{"formula": "AgLa3SiS7", "sg": "P63, no. 173", "xc": "r²SCAN", "shortest Si–S bond length [Å]": 2.10, "shortest Ag–S bond length [Å]": 2.45, "shortest La–S bond length [Å]": 2.92}
{"formula": "Ta2AlO6", "sg": "P42/mnm, no. 136", "xc": "r²SCAN", "shortest Al–O bond length [Å]": 1.87, "shortest Ta–O bond length [Å]": 2.00}
{"formula": "ordered HgSn0.5Ge0.5As2", "sg": "I-4, no. 82", "xc": "r2SCAN+rVV10", "shortest Ge–As bond length [Å]": 2.45, "shortest Sn–As bond length [Å]": 2.62, "shortest Hg–As bond length [Å]": 2.63}
{"formula": "Ir2CaBa3O9", "sg": "P-3m1, no. 164", "xc": "r²SCAN", "shortest Ir–O bond length [Å]": 1.92, "shortest Ca–O bond length [Å]": 2.24, "shortest Ba–O bond length [Å]": 2.88}
{"formula": "RbNa2AuO2", "sg": "Pnnm", "xc": "r²SCAN", "shortest Au–O bond length [Å]": 2.01, "shortest Na–O bond length [Å]": 2.24, "shortest Rb–O bond length [Å]": 2.99}
{"formula": "alpha-HgI2", "xc": "r2SCAN+rVV10", "shortest Hg–I bond length [Å]": 2.82}
{"formula": "PrCsS2", "sg": "R-3m, no. 166", "xc": "r2SCAN+rVV10", "shortest Pr–S bond length [Å]": 2.89, "shortest Cs–S bond length [Å]": 3.50}
{"formula": "InAsO3", "sg": "R3m, no. 160", "xc": "r²SCAN", "shortest As–O bond length [Å]": 1.80, "shortest In–O bond length [Å]": 2.09}
{"formula": "Fe15O16", "sg": "P1", "xc": "r2SCAN+U", "shortest Fe–O bond length [Å]": 1.92}
{"formula": "EuAgSeF", "sg": "P4/nmm", "xc": "r²SCAN", "shortest Eu–F bond length [Å]": 2.50, "shortest Ag–Se bond length [Å]": 2.79}
{"formula": "CdCu2GeTe2Se2", "sg": "Fmm2, no. 42", "xc": "r2SCAN+rVV10", "shortest Cu–Se bond length [Å]": 2.42, "shortest Ge–Se bond length [Å]": 2.43, "shortest Cu–Te bond length [Å]": 2.54, "shortest Cd–Se bond length [Å]": 2.69}
{"formula": "ZrCaO3", "sg": "R-3, no. 148", "xc": "r²SCAN", "shortest Zr–O bond length [Å]": 2.05, "shortest Ca–O bond length [Å]": 2.32}
{"formula": "BaOHBr", "sg": "Pnma, no. 62", "xc": "r²SCAN", "shortest O–H bond length [Å]": 0.96, "shortest Ba–O bond length [Å]": 2.61, "shortest H–Br bond length [Å]": 2.93}
{"formula": "ZnCaBaP2", "sg": "Cmc21, no. 36", "xc": "r2SCAN+rVV10", "shortest Zn–P bond length [Å]": 2.46, "shortest Ca–P bond length [Å]": 2.83, "shortest Ba–P bond length [Å]": 3.18}
{"formula": "Zr2AgNaF11", "sg": "P-1, no. 2", "xc": "r²SCAN", "shortest Zr–F bond length [Å]": 1.95, "shortest Ag–F bond length [Å]": 2.06, "shortest Na–F bond length [Å]": 2.24}
{"formula": "ordered Hg0.5Zn0.5Se", "sg": "I-42d, no. 122", "xc": "r2SCAN+rVV10", "shortest Zn–Se bond length [Å]": 2.44, "shortest Hg–Se bond length [Å]": 2.66}